| Compound | Space group | Case | Functional | Remark | Result |
|---|---|---|---|---|---|
| 4H-silicon carbide | - | Ga substitutional on Si, at the h site of Si, total magnetic moment 1 μ_B for q = 0 and 0 μ_B for q = -1 | HSE06 | - | mass-weighted displacement ΔQ between the charge states (0/-1) 0.75 amu^½ Å; largest displacement of an atom between the charge states (0/-1) 0.06 Å |
| baddeleyite-type hafnia | - | Sn substitutional on Hf complexed with an O-site vacancy, O sublattice position coordinated by 3 Hf atoms, mean separation 2.08 Å, total spin magnetization 1 μB (charge state +1), 0 μB (charge state 0) | HSE06 | one charge is never the lowest (negative U) | mass-weighted displacement ΔQ between the charge states (+1/0) 4.70 amu^½ Å; largest displacement of an atom between the charge states (+1/0) 0.38 Å |
| alpha-quartz SiO2 | P3221 | vacancy of Si, net spin 1 μB at charge -3 and 0 μB at charge -4, in a metastable form at charge -3 | HSE06 | an unsure charge correction | mass-weighted displacement ΔQ between the charge states (-3/-4) 2.08 amu^½ Å; largest displacement of an atom between the charge states (-3/-4) 0.20 Å |
| wurtzite gallium nitride | #186 | Sc substitutional on Ga complexed with the H interstitial, spin magnetic moments of 1 and 0 μB in charge states 0 and -1, respectively | HISS | one charge is never the lowest (negative U); the pair isn't bound at some charges | mass-weighted displacement ΔQ between the charge states (0/-1) 2.01 amu^½ Å; largest displacement of an atom between the charge states (0/-1) 0.29 Å |